Computed values

[LDA] (001) Si2C3 surface (C2/m), film 12.7 angstroms in thickness: work function Φ = 5.39 eV
[rev-vdW-DF2] 1T-TiSe2, free-standing 2D crystal, 2-layer-thick film: work function Φ = 5.56 eV
[PBEsol+D3(BJ)] (11-20) In3AsSb2 surface (P-3m1), film 4.1 angstroms in thickness: work function Φ = 4.13 eV
[GGA-PBEsol] (11-20) ordered In0.5Ga0.5Te surface (R-3m), film 8.5 angstroms in thickness: work function Φ = 4.60 eV